r2SCAN gives GaBAl₆N₄As₄ (P1, No. 1) a formation energy referenced to the Cm phases of GaAl₃N₂As₂ and BAl₃N₂As₂ of -0.226 meV per atom.